Relaxed structures from a DFT study of an O vacancy holding one H in amorphous In-Sn-Zn oxide (In:Sn:Zn = 1:1:1)

They can include metastable forms and reference structures, such as a clean host or a free molecule. Learned potentials proposed many of the starting structures, and made any amorphous part.

A periodic cell (In20O90Sn20Zn20), relaxed in r2SCAN:
150
Lattice="12.3963 0 0 0 12.3963 0 0 0 12.3963" pbc="T T T"
O 7.314 1.308 0.049
Sn 8.946 8.137 0.029
Sn 5.569 8.765 0.228
O 1.66 2.346 0.364
O 9.121 6.229 0.482
O 0.556 7.411 0.521
O 7.629 9.575 0.547
O 6.575 4.34 0.601
O 4.357 1.791 0.703
O 11.863 5.055 0.703
O 5.193 10.625 0.67
Zn 10.005 4.412 0.915
In 7.862 11.653 0.995
Zn 6.107 2.551 1.15
O 12.138 10.213 1.106
Sn 1.184 4.149 1.327
O 3.055 11.888 1.324
In 2.513 7.674 1.395
O 9.582 2.407 1.478
In 7.41 5.783 1.683
Zn 1.404 10.959 1.652
O 9.95 11.863 1.712
O 4.631 7.795 1.793
Zn 11.664 6.841 1.917
O 9.976 8.328 1.9
In 11.262 1.335 2.182
In 2.804 1.395 2.215
O 1.889 5.872 2.296
O 12.304 3.14 2.549
O 0.869 0.295 2.584
O 2.67 3.41 2.596
O 2.252 9.388 2.592
In 4.583 11.108 2.636
O 6.557 11.998 2.575
In 10.672 10.173 2.694
O 8.942 4.775 2.821
O 7.043 7.412 2.881
O 6.443 2.682 3.042
Zn 8.4 2.927 2.968
Zn 8.71 8.18 3.496
O 4.256 0.595 3.749
O 4.986 5.346 3.66
O 11.516 6.569 3.749
Sn 5.194 7.423 3.685
Sn 2.96 5.011 3.798
O 8.971 10.057 3.97
Sn 6.452 0.948 4.067
O 4.772 9.584 4.079
O 8.47 1.437 4.224
O 11.194 0.924 4.265
O 3.212 7.209 4.265
O 11.92 10.542 4.274
Zn 0.268 3.226 4.418
In 9.996 5.459 4.549
Sn 2.587 9.124 4.597
Sn 0.576 12.302 4.55
O 1.265 4.874 4.916
O 2.251 11.08 4.955
O 1.399 1.694 5.139
O 8.899 7.134 5.109
O 10.652 3.56 5.152
O 3.539 3.652 5.291
Zn 0.383 6.58 5.319
In 5.567 4.13 5.422
O 0.843 8.468 5.435
Zn 3.507 1.574 5.456
O 6.852 11.815 5.514
O 5.61 7.309 5.634
Sn 9.862 1.625 5.675
O 5.642 1.961 5.66
Sn 8.708 10.58 5.846
O 7.328 5.031 6.028
In 5.498 10.2 6.096
Sn 12.057 9.896 6.227
O 7.345 9.237 6.351
Sn 7.45 7.133 6.486
O 3.626 9.278 6.499
O 0.147 11.848 6.488
Zn 2.408 4.61 6.687
O 11.466 5.892 6.659
O 9.408 12.232 6.673
O 10.214 9.549 6.785
O 8.3 2.229 6.924
Zn 11.615 3.838 6.956
Zn 2.572 10.947 7.043
O 2.884 0.547 7.139
O 2.113 6.522 7.107
O 11.195 1.842 7.163
In 6.604 0.975 7.292
In 0.849 1.381 7.299
In 4.148 7.167 7.292
O 4.641 4.981 7.358
O 1.098 3.508 7.609
In 8.281 4.136 7.666
O 0.957 9.783 7.821
O 5.435 11.495 7.829
O 8.637 6.452 7.978
O 6.176 7.543 8.092
O 10.224 4.2 8.308
O 5.133 2.106 8.409
Sn 10.559 6.225 8.423
In 1.245 7.765 8.651
O 11.344 8.049 8.74
In 9.612 0.168 8.785
O 8.509 10.509 8.852
In 3.852 0.484 9.02
Sn 5.12 4.043 9.091
O 7.486 0.544 9.198
O 0.648 0.579 9.203
O 3.346 7.77 9.171
O 7.133 4.229 9.338
O 2.864 10.982 9.304
Zn 1.295 4.24 9.388
Sn 9.967 9.321 9.451
In 6.582 10.956 9.547
O 11.103 11.016 9.514
Sn 0.806 10.984 9.575
O 3.222 4.127 9.855
O 10.066 1.691 10.046
Sn 6.614 7.37 10.008
O 1.234 6.123 10.052
Zn 10.641 3.663 10.168
O 5.268 5.879 10.228
O 10.811 5.747 10.32
O 8.537 8.013 10.308
Zn 3.425 9.365 10.258
O 1.109 9.162 10.423
O 5.725 9.206 10.484
Zn 6.433 1.409 10.628
O 0.151 3.236 10.554
O 5.211 12.233 10.601
O 2.788 1.389 10.659
In 3.255 6.251 10.774
O 5.395 3.049 10.933
Sn 0.697 1.406 11.124
Zn 7.318 4.216 11.268
Zn 12.275 6.067 11.469
O 10.468 9.227 11.497
O 0.685 11.76 11.494
O 9.191 3.663 11.584
O 9.068 11.988 11.6
Sn 3.482 3 11.683
Sn 9.323 1.659 11.934
O 3.581 8.144 11.902
Zn 0.056 8.965 11.993
O 6.761 7.231 12.113
In 11.009 11.422 12.132
Zn 4.242 12.253 12.232
O 11.396 1.182 12.383
O 2.747 4.783 12.362

A periodic cell (HIn20O89Sn20Zn20, charge +1), relaxed in r2SCAN:
150
Lattice="12.3963 0 0 0 12.3963 0 0 0 12.3963" pbc="T T T"
Sn 9.014 8.228 0.05
O 7.266 1.292 0.109
O 1.596 2.331 0.318
Sn 5.575 8.752 0.32
O 9.251 6.307 0.49
O 6.739 4.332 0.611
O 11.862 4.992 0.648
O 0.513 7.387 0.56
O 7.621 9.562 0.627
O 4.302 1.759 0.655
O 5.261 10.638 0.759
Zn 10.018 4.364 0.905
In 7.802 11.64 1.05
Zn 6.031 2.612 1.108
O 12.12 10.223 1.129
Sn 1.179 4.16 1.333
In 2.484 7.677 1.441
O 3.058 11.835 1.376
O 9.574 2.362 1.462
In 7.488 5.873 1.647
Zn 1.389 10.912 1.702
O 9.929 11.867 1.72
Zn 11.512 6.894 1.885
O 4.615 7.824 1.878
O 9.946 8.397 1.989
In 11.285 1.303 2.099
In 2.801 1.372 2.208
O 1.933 5.851 2.312
O 12.303 3.099 2.522
O 0.89 0.288 2.593
O 2.649 3.376 2.613
O 2.253 9.379 2.666
In 4.595 11.086 2.711
O 6.591 11.944 2.717
O 8.965 4.768 2.784
In 10.656 10.229 2.77
Zn 8.339 2.945 2.878
O 7.063 7.454 2.908
O 6.422 2.622 2.972
Zn 8.662 8.29 3.637
O 5.036 5.312 3.668
O 11.519 6.478 3.702
Sn 5.233 7.394 3.746
O 4.249 0.596 3.795
Sn 3.01 4.989 3.801
Sn 6.419 0.985 4.106
O 11.185 0.8 4.175
O 4.765 9.574 4.159
O 9.086 10.112 4.208
O 3.25 7.176 4.324
O 12.033 10.496 4.266
O 8.393 1.664 4.388
Zn 0.338 3.256 4.365
In 9.986 5.42 4.542
Sn 0.612 12.281 4.563
Sn 2.612 9.083 4.656
O 1.304 4.869 4.917
O 1.397 1.688 5.139
O 10.745 3.507 5.111
O 8.86 7.052 5.114
O 2.223 11.035 5.091
Zn 0.368 6.554 5.244
O 3.58 3.679 5.329
Zn 3.566 1.638 5.468
Sn 9.992 1.602 5.532
O 0.858 8.414 5.469
In 5.599 4.286 5.56
O 6.851 11.89 5.629
O 5.681 2.047 5.693
O 5.642 7.087 5.689
In 5.492 10.251 6.14
Sn 8.652 10.614 6.098
O 7.27 9.176 6.177
Sn 12.113 9.889 6.218
O 7.441 4.981 6.328
O 0.006 11.904 6.507
O 11.425 5.86 6.583
Sn 7.497 7.103 6.58
O 3.672 9.245 6.562
O 9.35 0.014 6.726
Zn 2.423 4.637 6.707
Zn 11.608 3.888 6.944
O 10.282 9.641 6.901
O 2.918 0.549 7.146
O 11.23 1.864 7.138
Zn 2.631 10.899 7.134
O 2.133 6.518 7.152
In 6.612 1.01 7.337
In 0.988 1.431 7.281
O 4.613 4.983 7.424
In 4.17 7.162 7.355
O 1.079 3.526 7.602
In 8.187 3.438 7.668
O 0.988 9.787 7.814
O 5.45 11.542 7.9
O 8.93 7.329 8.019
O 10.035 4.226 8.184
O 6.206 7.502 8.162
Sn 10.53 6.213 8.349
In 10.605 0.302 8.478
O 5.12 2.111 8.474
O 8.324 10.389 8.51
In 1.241 7.72 8.68
O 11.455 7.976 8.762
In 3.883 0.459 9.037
O 0.369 0.509 9.113
Sn 5.146 4.07 9.142
Sn 9.819 9.17 9.086
O 3.346 7.763 9.223
O 7.18 4.304 9.321
O 2.828 10.993 9.308
O 7.377 0.59 9.365
Zn 1.269 4.237 9.414
O 11.06 10.849 9.419
H 8.328 0.9 9.511
Sn 0.775 10.888 9.587
In 6.616 10.906 9.597
O 9.7 1.59 9.843
O 3.206 4.129 9.855
Zn 10.542 3.659 10.073
O 1.224 6.091 10.106
Sn 6.588 7.388 10.099
O 10.8 5.667 10.228
O 5.256 5.878 10.292
Zn 3.394 9.351 10.319
O 0.024 3.113 10.371
O 8.451 8.174 10.409
O 2.664 1.416 10.53
O 1.171 9.125 10.471
O 5.686 9.213 10.564
O 5.165 12.169 10.648
Zn 6.265 1.398 10.797
In 3.239 6.247 10.825
O 5.355 3.086 10.991
Sn 0.644 1.375 11.102
Zn 7.365 4.246 11.24
O 0.62 11.742 11.44
O 9.222 3.592 11.55
Zn 12.202 6.061 11.455
O 10.507 9.227 11.466
Sn 3.403 2.971 11.639
O 8.973 11.944 11.636
Sn 9.26 1.598 11.91
O 3.576 8.136 11.975
Zn 0.028 8.93 12.003
In 10.918 11.319 12.114
O 6.742 7.203 12.196
O 11.306 1.13 12.266
Zn 4.248 12.158 12.297
O 2.724 4.746 12.375

A periodic cell (HIn20O89Sn20Zn20, charge +1), relaxed in HSE06:
150
Lattice="12.3963 0 0 0 12.3963 0 0 0 12.3963" pbc="T T T"
Sn 9.019 8.267 0.041
O 7.284 1.298 0.086
O 1.598 2.327 0.307
Sn 5.564 8.747 0.316
O 9.269 6.357 0.491
O 4.296 1.761 0.646
O 6.754 4.353 0.613
O 11.89 4.978 0.642
O 0.518 7.396 0.569
O 7.624 9.577 0.625
O 5.248 10.615 0.77
Zn 10.049 4.348 0.911
Zn 6.04 2.619 1.086
In 7.836 11.645 1.066
O 12.137 10.246 1.151
Sn 1.196 4.148 1.327
O 3.081 11.832 1.409
O 9.591 2.34 1.463
In 2.49 7.664 1.453
In 7.523 5.887 1.627
O 9.943 11.867 1.747
Zn 1.41 10.904 1.76
Zn 11.494 6.92 1.88
O 4.622 7.821 1.879
O 9.941 8.423 1.996
In 11.309 1.306 2.098
In 2.824 1.367 2.21
O 1.967 5.828 2.297
O 12.317 3.098 2.512
O 0.913 0.297 2.616
O 2.647 3.361 2.622
O 2.238 9.343 2.68
In 4.632 11.097 2.719
O 6.612 11.958 2.713
O 8.982 4.763 2.759
In 10.657 10.231 2.785
O 6.446 2.591 2.946
Zn 8.352 2.935 2.871
O 7.053 7.423 2.915
Zn 8.651 8.286 3.645
O 5.016 5.305 3.71
O 11.5 6.47 3.695
Sn 5.226 7.378 3.745
O 4.27 0.598 3.796
Sn 3.007 4.976 3.804
Sn 6.428 0.992 4.111
O 11.203 0.814 4.169
O 4.763 9.584 4.151
O 9.086 10.107 4.217
O 3.252 7.185 4.313
O 12.022 10.516 4.275
O 8.394 1.683 4.417
Zn 0.339 3.253 4.359
In 9.98 5.409 4.522
Sn 0.62 12.285 4.572
Sn 2.619 9.081 4.66
O 1.299 4.882 4.9
O 10.729 3.505 5.116
O 8.837 7.016 5.107
O 2.214 11.025 5.086
O 1.386 1.686 5.154
Zn 0.343 6.566 5.232
O 3.559 3.693 5.351
Zn 3.564 1.643 5.476
Sn 10.005 1.585 5.522
O 0.855 8.429 5.455
In 5.57 4.291 5.599
O 6.851 11.898 5.627
O 5.674 2.058 5.682
O 5.636 7.116 5.691
In 5.501 10.249 6.123
Sn 8.653 10.611 6.096
O 7.274 9.18 6.172
Sn 12.119 9.898 6.212
O 7.404 4.99 6.35
O 3.684 9.255 6.549
O 0.026 11.9 6.501
O 11.432 5.859 6.605
Sn 7.486 7.099 6.576
Zn 2.375 4.655 6.699
O 9.382 12.388 6.702
O 10.287 9.633 6.876
Zn 11.579 3.884 6.951
O 11.211 1.853 7.132
Zn 2.625 10.898 7.134
O 2.902 0.561 7.156
O 2.146 6.534 7.164
In 6.6 1.032 7.336
In 0.976 1.434 7.286
In 4.175 7.167 7.369
O 4.623 4.992 7.45
O 1.056 3.524 7.605
In 8.159 3.443 7.67
O 0.973 9.774 7.81
O 5.439 11.547 7.877
O 8.932 7.329 7.998
O 10 4.234 8.177
O 6.216 7.504 8.165
Sn 10.519 6.212 8.345
In 10.59 0.306 8.481
O 5.114 2.11 8.49
O 8.308 10.376 8.489
In 1.236 7.715 8.686
O 11.437 7.968 8.769
In 3.865 0.461 9.036
Sn 9.807 9.167 9.038
O 0.348 0.504 9.102
Sn 5.146 4.07 9.158
O 3.34 7.766 9.226
O 7.168 4.281 9.335
O 2.794 11.005 9.3
O 7.368 0.561 9.363
Zn 1.274 4.228 9.423
O 11.044 10.834 9.366
H 8.31 0.871 9.516
Sn 0.744 10.886 9.564
In 6.587 10.902 9.557
O 9.693 1.57 9.856
O 3.215 4.13 9.861
Zn 10.543 3.651 10.062
O 1.246 6.095 10.109
Sn 6.589 7.415 10.098
O 10.837 5.647 10.198
O 5.265 5.897 10.283
Zn 3.338 9.347 10.325
O 0.024 3.093 10.362
O 8.467 8.18 10.396
O 2.646 1.427 10.518
O 1.156 9.138 10.462
O 5.7 9.223 10.561
O 5.144 12.163 10.633
Zn 6.256 1.386 10.787
In 3.253 6.242 10.82
O 5.341 3.081 10.998
Sn 0.64 1.37 11.098
Zn 7.387 4.238 11.246
O 0.586 11.743 11.407
Zn 12.218 6.052 11.453
O 10.514 9.258 11.5
Sn 3.397 2.961 11.632
O 9.245 3.582 11.561
O 9.006 11.956 11.677
Sn 9.275 1.594 11.916
O 3.577 8.124 11.982
Zn 0.035 8.947 12.022
O 6.743 7.228 12.181
In 10.933 11.327 12.153
O 11.321 1.134 12.278
Zn 4.267 12.152 12.312
O 2.724 4.726 12.364

A periodic cell (HIn20O89Sn20Zn20, charge +1), relaxed in r2SCAN:
150
Lattice="12.3963 0 0 0 12.3963 0 0 0 12.3963" pbc="T T T"
O 7.364 1.246 0.034
Sn 9.016 8.18 0.05
O 1.678 2.33 0.342
Sn 5.573 8.744 0.303
O 9.235 6.276 0.538
O 0.555 7.408 0.53
O 7.666 9.607 0.519
O 6.71 4.317 0.568
O 11.916 5.019 0.64
O 4.38 1.757 0.67
O 5.246 10.62 0.724
Zn 10.056 4.42 0.956
In 7.845 11.659 0.956
Zn 6.133 2.554 1.082
O 12.146 10.213 1.085
Sn 1.235 4.155 1.31
In 2.514 7.661 1.41
O 3.084 11.855 1.37
O 9.612 2.39 1.46
O 9.93 11.853 1.591
In 7.463 5.817 1.652
Zn 1.422 10.911 1.659
Zn 11.588 6.879 1.863
O 4.627 7.778 1.854
O 9.99 8.39 1.932
In 11.326 1.331 2.082
In 2.821 1.391 2.189
O 1.958 5.85 2.302
O 0.885 0.284 2.544
O 12.347 3.117 2.505
O 2.707 3.395 2.61
O 2.233 9.35 2.626
O 6.6 12.023 2.605
In 10.686 10.236 2.69
In 4.635 11.13 2.681
O 8.966 4.776 2.826
Zn 8.43 2.931 2.943
O 7.071 7.449 2.858
O 6.495 2.657 2.951
Zn 8.733 8.205 3.527
O 11.504 6.542 3.687
Sn 5.255 7.415 3.731
O 4.274 0.639 3.791
Sn 3.028 4.997 3.811
O 5.078 5.32 3.767
O 9.011 10.1 4.003
O 11.15 0.743 4.14
Sn 6.432 1.009 4.062
O 4.787 9.58 4.087
O 12.009 10.468 4.234
O 3.276 7.175 4.317
O 8.428 1.619 4.407
Zn 0.323 3.254 4.368
Sn 0.614 12.259 4.511
In 10.031 5.425 4.565
Sn 2.597 9.084 4.617
O 1.299 4.888 4.888
O 10.745 3.488 5.049
O 2.268 11.052 4.987
O 1.362 1.681 5.109
O 8.836 7.057 5.079
Zn 0.371 6.576 5.21
O 3.558 3.659 5.348
Zn 3.472 1.618 5.459
O 0.861 8.423 5.475
O 6.8 11.876 5.498
Sn 10.023 1.557 5.576
In 5.595 4.211 5.58
O 5.77 2.077 5.685
O 5.707 7.31 5.681
Sn 8.713 10.687 5.854
In 5.48 10.221 6.058
Sn 12.087 9.894 6.223
O 7.35 9.336 6.333
O 0.046 11.89 6.426
O 7.412 5.125 6.456
O 11.396 5.83 6.511
O 3.65 9.243 6.504
Sn 7.553 7.294 6.586
Zn 2.362 4.618 6.672
O 10.226 9.679 6.803
O 9.211 12.388 6.777
Zn 11.599 3.847 6.928
O 2.868 0.554 7.12
O 11.176 1.899 7.144
O 2.188 6.498 7.138
Zn 2.634 10.924 7.073
In 6.578 0.913 7.283
In 0.837 1.365 7.287
In 4.213 7.167 7.318
H 7.316 4.881 7.4
O 4.729 4.994 7.408
O 1.079 3.498 7.599
O 1.01 9.822 7.784
O 5.384 11.471 7.807
O 8.995 7.37 8.013
In 8.604 2.855 8.202
O 6.25 7.527 8.171
O 10.153 4.245 8.291
Sn 10.575 6.215 8.31
O 5.125 2.069 8.411
In 1.304 7.743 8.646
O 11.527 7.99 8.617
O 8.438 10.377 8.893
In 3.831 0.471 9.011
Sn 5.211 3.999 9.1
In 9.511 12.271 9.058
O 7.396 0.434 9.216
O 0.563 0.549 9.178
O 7.267 4.212 9.238
O 3.411 7.757 9.2
Sn 9.909 9.073 9.241
O 2.854 10.979 9.303
Zn 1.361 4.23 9.374
O 11.081 10.841 9.442
In 6.484 10.853 9.533
Sn 0.781 10.951 9.543
O 9.732 1.827 9.815
O 3.294 4.108 9.846
O 1.306 6.094 10.069
Sn 6.621 7.361 10.11
Zn 10.732 3.841 10.227
O 10.865 5.839 10.244
O 5.356 5.807 10.28
Zn 3.357 9.347 10.312
O 8.516 7.968 10.435
O 1.169 9.15 10.417
O 0.159 3.205 10.479
O 2.769 1.408 10.604
O 5.702 9.162 10.556
O 5.155 12.171 10.612
Zn 6.395 1.312 10.664
In 3.319 6.224 10.784
O 5.463 3.006 10.934
Sn 0.724 1.391 11.086
Zn 7.372 4.264 11.204
Zn 12.318 6.098 11.447
O 10.513 9.175 11.422
O 9.162 12.049 11.4
O 0.678 11.745 11.46
O 9.269 3.705 11.579
Sn 3.514 2.975 11.655
Sn 9.341 1.7 11.883
O 3.593 8.117 11.944
Zn 0.061 8.939 11.958
In 11.011 11.353 12.067
O 11.368 1.196 12.246
O 6.747 7.202 12.222
Zn 4.242 12.181 12.259
O 2.81 4.751 12.365

A periodic cell (HIn20O89Sn20Zn20, charge +1), relaxed in HSE06:
150
Lattice="12.3963 0 0 0 12.3963 0 0 0 12.3963" pbc="T T T"
O 7.383 1.234 0.02
Sn 9.005 8.203 0.055
O 1.682 2.324 0.332
Sn 5.552 8.737 0.301
O 9.243 6.307 0.543
O 0.559 7.415 0.533
O 7.67 9.626 0.519
O 6.73 4.327 0.57
O 11.941 5.01 0.641
O 4.375 1.758 0.658
O 5.233 10.597 0.739
Zn 10.074 4.412 0.95
In 7.871 11.665 0.971
Zn 6.139 2.556 1.063
O 12.153 10.232 1.089
Sn 1.252 4.143 1.305
In 2.518 7.651 1.422
O 3.102 11.852 1.4
O 9.629 2.367 1.454
In 7.488 5.82 1.646
O 9.938 11.85 1.598
Zn 1.434 10.903 1.712
Zn 11.575 6.885 1.853
O 4.628 7.784 1.863
O 9.98 8.411 1.931
In 11.348 1.338 2.076
In 2.837 1.389 2.183
O 1.992 5.829 2.286
O 12.364 3.114 2.493
O 0.9 0.293 2.557
O 2.708 3.383 2.617
O 2.219 9.321 2.639
O 6.616 12.03 2.607
In 10.684 10.238 2.691
In 4.666 11.14 2.69
O 8.979 4.768 2.809
O 6.517 2.625 2.929
Zn 8.444 2.918 2.934
O 7.06 7.415 2.873
Zn 8.716 8.211 3.535
O 11.481 6.534 3.678
Sn 5.247 7.406 3.737
O 4.291 0.643 3.789
Sn 3.026 4.987 3.812
O 5.058 5.319 3.804
O 9.013 10.103 4.006
O 11.165 0.768 4.133
Sn 6.44 1.014 4.07
O 4.787 9.592 4.084
O 11.999 10.497 4.226
O 3.277 7.185 4.308
O 8.43 1.631 4.428
Zn 0.317 3.257 4.361
Sn 0.617 12.272 4.515
In 10.019 5.422 4.554
Sn 2.607 9.086 4.62
O 1.295 4.905 4.869
O 2.252 11.044 4.982
O 1.356 1.683 5.118
O 10.733 3.497 5.051
O 8.819 7.038 5.081
Zn 0.343 6.591 5.195
O 3.541 3.678 5.366
O 0.859 8.441 5.449
Zn 3.47 1.627 5.462
O 6.799 11.89 5.502
Sn 10.029 1.549 5.569
In 5.57 4.217 5.615
O 5.764 2.091 5.677
O 5.705 7.331 5.684
Sn 8.73 10.674 5.855
In 5.492 10.225 6.048
Sn 12.098 9.908 6.202
O 7.357 9.343 6.328
O 0.065 11.889 6.42
O 7.382 5.139 6.469
O 11.392 5.84 6.529
O 3.661 9.254 6.491
Sn 7.548 7.298 6.59
Zn 2.314 4.641 6.661
O 10.248 9.667 6.76
O 9.245 12.363 6.758
Zn 11.572 3.851 6.933
O 2.862 0.565 7.127
O 11.175 1.897 7.123
O 2.198 6.52 7.15
Zn 2.626 10.925 7.071
In 6.571 0.927 7.283
In 0.831 1.374 7.287
In 4.217 7.174 7.33
H 7.299 4.893 7.408
O 4.744 5.001 7.436
O 1.059 3.504 7.601
O 0.99 9.81 7.779
O 5.383 11.467 7.795
O 8.987 7.37 8.012
In 8.584 2.846 8.201
O 6.253 7.537 8.176
O 10.115 4.25 8.278
Sn 10.556 6.216 8.309
O 5.126 2.066 8.427
In 1.295 7.739 8.655
O 11.506 7.98 8.654
O 8.443 10.357 8.915
In 3.821 0.47 9.01
Sn 5.217 3.997 9.115
In 9.492 12.256 9.062
O 7.386 0.399 9.21
O 0.563 0.546 9.168
O 7.258 4.196 9.249
O 3.405 7.758 9.203
Sn 9.911 9.069 9.277
O 2.829 10.987 9.29
Zn 1.37 4.22 9.384
O 11.071 10.835 9.424
In 6.471 10.85 9.512
Sn 0.761 10.953 9.522
O 9.706 1.81 9.814
O 3.308 4.112 9.851
O 1.327 6.096 10.072
Sn 6.616 7.382 10.112
Zn 10.729 3.821 10.203
O 10.896 5.808 10.216
O 5.365 5.825 10.277
Zn 3.32 9.344 10.309
O 8.517 7.953 10.444
O 1.158 9.162 10.408
O 0.158 3.183 10.467
O 2.756 1.423 10.585
O 5.712 9.17 10.558
O 5.137 12.161 10.603
Zn 6.387 1.296 10.658
In 3.33 6.219 10.78
O 5.455 3 10.941
Sn 0.726 1.385 11.075
Zn 7.395 4.257 11.209
Zn 12.331 6.084 11.444
O 10.504 9.183 11.429
O 0.659 11.748 11.429
O 9.191 12.052 11.412
Sn 3.51 2.965 11.646
O 9.289 3.686 11.585
Sn 9.355 1.689 11.883
O 3.592 8.103 11.953
Zn 0.065 8.952 11.968
In 11.024 11.364 12.083
O 11.38 1.196 12.249
O 6.743 7.227 12.221
Zn 4.262 12.172 12.276
O 2.809 4.729 12.351

A periodic cell (HIn20O89Sn20Zn20, charge +1), relaxed in r2SCAN:
150
Lattice="12.3963 0 0 0 12.3963 0 0 0 12.3963" pbc="T T T"
O 7.318 1.263 0.011
O 2.807 4.802 0.052
Sn 8.888 8.069 0.097
Sn 5.579 8.776 0.229
O 1.668 2.377 0.409
O 7.635 9.588 0.505
O 9.068 6.196 0.612
O 0.511 7.408 0.598
O 5.218 10.661 0.614
O 6.693 4.331 0.665
O 11.882 5.037 0.679
O 4.396 1.823 0.756
Zn 10.032 4.407 0.903
In 7.861 11.648 0.918
Zn 6.184 2.547 1.124
O 12.135 10.237 1.109
Sn 1.189 4.185 1.347
O 9.573 2.303 1.443
In 2.487 7.675 1.39
O 3.087 11.893 1.359
Zn 1.411 10.97 1.642
O 9.921 11.825 1.63
O 4.571 7.99 1.81
In 7.496 5.627 1.994
Zn 11.628 6.81 2.023
O 9.977 8.298 1.985
In 11.335 1.374 2.099
In 2.873 1.401 2.239
O 1.885 5.878 2.346
O 0.905 0.337 2.559
O 12.258 3.217 2.606
O 2.188 9.385 2.602
In 4.62 11.078 2.606
O 6.603 11.915 2.561
In 10.646 10.18 2.687
O 2.542 3.378 2.761
O 9.291 4.604 2.798
O 7.037 7.523 2.796
Zn 8.505 2.84 2.995
O 6.516 2.582 3.055
O 4.942 5.484 3.365
Sn 5.2 7.509 3.639
Zn 8.678 8.201 3.584
O 4.356 0.6 3.8
H 7.26 4.927 3.834
Sn 3.038 5.083 3.826
O 11.596 6.398 3.854
Sn 6.52 0.818 4.067
O 4.731 9.621 4.086
O 9.005 10.075 4.054
O 11.273 1.029 4.177
O 8.538 1.254 4.198
Zn 0.819 3.148 4.231
O 3.22 7.229 4.317
O 11.891 10.622 4.255
Sn 0.616 12.319 4.521
In 10.014 5.375 4.648
Sn 2.529 9.126 4.595
In 5.944 4.046 4.787
O 1.436 4.818 5.049
O 2.207 11.07 5.003
O 1.602 1.63 5.109
O 8.774 6.992 5.099
O 3.888 3.68 5.174
Zn 3.634 1.662 5.448
Zn 0.469 6.557 5.443
O 0.754 8.511 5.391
O 6.818 11.713 5.54
Sn 9.957 1.601 5.567
O 5.584 7.501 5.611
O 6.013 1.976 5.681
O 9.308 3.561 5.673
Sn 8.688 10.697 5.898
In 5.524 9.98 6.101
Sn 12.068 9.984 6.218
O 6.851 5.089 6.403
O 7.449 9.23 6.428
O 0.041 11.973 6.445
Sn 7.368 7.115 6.524
O 3.568 9.245 6.502
O 11.37 5.792 6.606
O 11.449 2.123 6.739
O 9.181 0.133 6.805
Zn 2.55 4.609 6.771
O 10.227 9.813 6.863
O 2.951 0.515 7.144
Zn 11.773 3.944 7.083
O 1.908 6.614 7.08
Zn 2.653 10.926 7.078
In 6.355 0.774 7.306
In 0.951 1.383 7.279
In 4.044 7.19 7.275
In 8.322 4.205 7.537
O 4.256 5.096 7.582
O 1.229 3.489 7.674
O 0.948 9.863 7.82
O 5.364 11.326 7.817
O 8.617 6.411 7.977
O 6.112 7.604 8.104
O 4.999 2.07 8.372
O 10.229 4.161 8.359
Sn 10.527 6.204 8.445
O 11.294 8.049 8.641
In 1.205 7.785 8.702
In 9.479 0.015 9.028
Sn 5.129 4.017 9.03
O 8.47 10.473 8.956
In 3.745 0.492 9.1
O 7.387 0.553 9.106
O 0.691 0.588 9.192
O 7.166 3.937 9.226
O 3.324 7.748 9.184
O 2.857 10.955 9.368
Zn 1.348 4.241 9.452
Sn 9.955 9.267 9.526
In 6.497 10.904 9.557
Sn 0.8 10.983 9.598
O 11.091 10.976 9.613
O 10.005 1.725 9.975
O 3.255 4.092 9.954
Sn 6.609 7.383 10.004
O 1.27 6.115 10.1
Zn 10.65 3.692 10.215
O 5.393 5.791 10.237
O 10.836 5.788 10.339
O 8.548 7.945 10.308
Zn 3.442 9.332 10.278
O 1.022 9.142 10.432
O 0.152 3.222 10.549
O 5.67 9.194 10.483
Zn 6.424 1.423 10.594
O 5.197 12.249 10.583
O 2.809 1.368 10.773
In 3.325 6.217 10.766
O 5.429 3.054 10.939
Sn 0.726 1.414 11.144
Zn 7.275 4.239 11.248
Zn 12.308 6.092 11.497
O 0.708 11.772 11.504
O 9.093 12.01 11.472
O 9.187 3.682 11.585
O 10.427 9.167 11.558
Sn 3.526 3.028 11.737
Sn 9.322 1.676 11.896
O 3.575 8.096 11.895
Zn 0.015 8.938 12.039
O 6.755 7.258 12.081
In 11.009 11.405 12.112
Zn 4.236 12.268 12.229
O 11.401 1.184 12.33
